formula, symmetry, case, functional, remark, work function [eV]
Ca2AlSi, -, "thin film exposing the (010) face, about 11 Å thick, orientation given in the ordered crystal's axes, with zirconium in place of the outermost calcium", PBEsol, -, 4.1
TaPt, Pmma, "(001) surface, 5.0 Å film", rev-vdW-DF2, -, 4.5
samarium vanadate, I41/a, "(001) slab, thickness t = 11.3 Å", PBEsol, -, 6.4
Sc2GeTe4, P-1, "(001) slab, thickness t = 19.2 Å", PBEsol, -, 4.8
Mn3Ga2Al, Cmmm, "(010) slab, thickness t = 11.4 Å", PBEsol, -, 4.5
NbGe, P213, "(001) slab, thickness t = 10.2 Å", HSE06, -, 4.1
Ca3Ni2Ga3, C2/m, "(010) slab, thickness t = 10.2 Å", LDA, -, 3.2
BaMgAl2Si, Imm2, "(100) surface, 9.0 Å film", HSE06, -, 3.0
PtPd4Bi, C2/m, "(010) slab, thickness t = 8.5 Å", r2SCAN+SOC, -, 4.7
WRuNiSi3, R3m, "(11-20) slab, thickness t = 7.8 Å", LDA, -, 5.0
W2Mo, Cmcm, "(001) slab, thickness t = 11.1 Å", LDA, -, 4.5
V2MoMn, F-43m, "(110) surface, 8.3 Å film", r²SCAN, -, 4.7
CrIrAl2, Fm-3m, "(110) slab, thickness t = 4.2 Å", r²SCAN, -, 4.6
trinickel phosphide, -, "thin film exposing the (001) face, roughly 10 Å in thickness, outermost Ni sites occupied by Co", HISS, doubtful, 3.5
Rh2NiAl, Fm-3m, "(110) slab, thickness t = 10.4 Å", PBEsol, -, 5.0
MgPd2As, Cmcm, "(001) slab, thickness t = 14.4 Å", r²SCAN, -, 4.0
La4YCu5, P4/mmm, "(110) surface, 7.5 Å film", PBEsol, "doubtful: the cells may differ in a second way, such as a distortion that only some of them made, so their differences needn't come from the stated change", 3.0
NiCu2Al, R3m, "(11-20) slab, thickness t = 6.5 Å", HISS, -, 4.4
BaZn2Si2, I4/mmm, "(100) slab, thickness t = 4.4 Å", r²SCAN, -, 2.9
InSbTe2, -, "Se replacing Te (5-fold site) in a sheet, site fraction 1/16", WC, doubtful, 4.0
CoNiCu3, R3m, "(11-20) slab, thickness t = 7.4 Å", r²SCAN, -, 4.4
BaRh2Sn, P63/mmc, "(10-10) slab, thickness t = 11.8 Å", HSE06, -, 3.1
Sc2Pd2Sn, R-3m, "(0001) slab, thickness t = 4.9 Å", r2SCAN+SOC, -, 3.0
Ti3Mo2Zn, -, "thin film exposing the (101) face, film thickness ~9 Å, {310}-oriented with respect to the parent cubic axes", PBEsol, -, 3.5